First-principles data

We ran r2SCAN+U on the chromium iridium fluoride CrIrF6 (No. 148) and found that its single-crystal elastic constant C11 is 93.6 GPa, its single-crystal elastic constant C12 is 12.9 GPa, its single-crystal elastic constant C13 is 48.9 GPa, its single-crystal elastic constant C33 is 106 GPa, its single-crystal elastic constant C44 is 65.0 GPa and its single-crystal elastic constant C14 is -31.3 GPa. We ran DFT (r2SCAN) on YFe8Al4 intermetallic (No. 139) and found that its V/N is 14.0 Å³/atom. When FrLa(SeO4)2 (No. 147) is calculated with DFT (r2SCAN), the average Bader charge of Fr is 0.94 e, the average Bader charge of La is 2.34 e, the average Bader charge of Se is 3.00 e and the average Bader charge of O is -1.16 e. We ran DFT (r2SCAN) on Ca3Ag4Au4 intermetallic (No. 71) and found that its g(E_F) is 0.33 per eV per atom. When Zr4In intermetallic (No. 74) is calculated with DFT (r2SCAN), the Zr-4d N(E_F) per eV per Zr atom is 1.29, the In-5s N(E_F) per eV per In atom is 0.034 and the In-5p N(E_F) per eV per In atom is 0.30. When C16H12CoN2O4 (No. 9) is calculated with r2SCAN+rVV10, the opposite-spin valence band edge below the VBM is 0.57 eV and the opposite-spin CBM relative to the overall CBM is 0.34 eV. We ran r2SCAN+rVV10 on Na4EuGe2Te6 (No. 5) and found that its magnetic moment is 0.00 μB/atom. We ran DFT (r2SCAN) on YMnNi4 intermetallic (No. 216) and found that its occupation n_4d per Y atom is 2.6, its Y 4d-band center vs. E_F (occupied states) is -2.72 eV, its occupation n_3d per Mn atom is 5.5, its Mn 3d-band center vs. E_F (occupied states) is -3.29 eV, its occupation n_3d per Ni atom is 8.9 and its Ni 3d-band center vs. E_F (occupied states) is -1.94 eV. When the bismuth gold oxide BiAuO2 (No. 11) is calculated with DFT (r2SCAN), the effective hole mass parallel to b is 0.61 mₑ, the m* of holes at 8° from the normal to (100) is 1.0 mₑ and the hole effective mass at 8 degrees from the crystallographic c direction is 4.2 mₑ. When the cesium magnesium vanadium chloride Cs2MgVCl6 (No. 164) is calculated with hybrid DFT (HSE06), the theoretical band-gap energy is 4.58 eV. When Sn4AsTeSe2 (No. 10) is calculated with r2SCAN+rVV10, the theoretical band gap with SOC is 0.00 eV. When the strontium cadmium bromide Sr3CdBr8 (No. 21) is calculated with r2SCAN+rVV10, the electron band mass is 0.69 mₑ. We ran DFT (r2SCAN) on the potassium zinc fluoride K3ZnF6 (No. 2) and found that its V/N is 16.2 Å³/atom. We ran hybrid DFT (HSE06) on NaAlH3BP2O10 (No. 15) and found that its theoretical band-gap energy is 8.01 eV. When CsYSeS (No. 186) is calculated with r2SCAN+rVV10 shifted to the HSE06 gap, the direct absorption onset at α = 1 μm⁻¹ is 3.54 eV, the theoretical absorption onset relative to the band gap is 0.73 eV, the direct absorption onset at α = 10 μm⁻¹ is 3.71 eV, the direct absorption coefficient at 589 nm is 0.00 per μm and the ideal solar cell efficiency η (thickness L = 0.5 μm, direct absorption) is 0.8 %. We ran DFT (r2SCAN) on the calcium rhodium germanide CaRhGe (No. 129) and found that its rigidity modulus is 46.9 GPa, its Young's modulus is 116 GPa, its Poisson's ratio is 0.24, its volumetric mass density is 5.91 g/cm3, its modulus of hydrostatic compression is 71.3 GPa and its A^U is 0.73. We ran hybrid DFT (HSE06) on Ba2Tb2Cu2Ti2O11 (No. 123) (remark: 4f levels left out) and found that its theoretical band-gap energy is 2.77 eV. When the cesium copper fluoride CsCuF6 (No. 166) is calculated with DFT (r2SCAN), the closest Cu–F contact distance is 1.76 Å and the closest Cs–F contact distance is 3.20 Å. When TbTmS2Cl2 (No. 25) is calculated with r2SCAN+rVV10 shifted to the HSE06 gap (remark: 4f levels left out), the direct absorption onset at α = 1 μm⁻¹ is 4.38 eV, the theoretical absorption onset relative to the band gap is 0.58 eV, the direct absorption onset at α = 10 μm⁻¹ is 4.45 eV, the direct absorption coefficient at 589 nm is 0.00 per μm and the ideal solar cell efficiency η (thickness L = 0.5 μm, direct absorption) is 0.0 %. We ran r2SCAN+rVV10 on KPu4S8 (C2/m) and found that its closest Pu–S contact distance is 2.68 Å and its closest K–S contact distance is 3.25 Å. When PuBr2 (P-3m1) is calculated with r2SCAN+rVV10, the ρλ figure of merit along the worst transport axis is 671 ×10⁻¹⁶ Ω m² and the degree of spin polarization of the current is 100 %. We ran DFT (r2SCAN) on the copper nickel platinum sulfide CuNiPtS4 (No. 74) and found that its DOS at E_F with SOC is 0.24 per eV per atom and its cohesive energy including spin-orbit coupling is 4.08 eV per atom. We ran DFT (r2SCAN) on Sr5Cd3 (I4/mcm) and found that its ρλ figure of merit along the worst transport axis is 61.9 ×10⁻¹⁶ Ω m². We ran r2SCAN+rVV10 on La3Ag3Bi4 intermetallic (No. 220) and found that its EFG V_zz (La) is 2.81 ×10²¹ V/m², its EFG asymmetry parameter η at the La site is 0.00, its absolute value of the nuclear quadrupole coupling constant of lanthanum is 14.0 MHz, its max. NQR freq. (La) is 3.00 MHz, its EFG V_zz (Ag) is -2.49 ×10²¹ V/m² and its EFG asymmetry parameter η at the Ag site is 0.00.